compound; symmetry; case; method; remark; surface energy per unit area [J m-2]
MnZrS3; P21/m; (100) surface, 13.9 Å film; optB86b-vdW; doubtful: it includes the strain energy of another functional's geometry; 1.0
CaAuBi(110); F-43m; 4.8 Å thick layer; DFT-PBEsol; -; 0.7
Sc3MnNi2(110); P4/mmm; 8.8 Å thick layer; DFT-HSE06; doubtful: it includes the strain energy of another functional's geometry; 1.4
ZrTiNbN3; C2/c; (010) surface, 4.7 Å film; DFT-r2SCAN; -; 2.6